BaSrNBr [R-3m] by r2SCAN+rVV10 -> mean atomic volume 26 Å³ per atom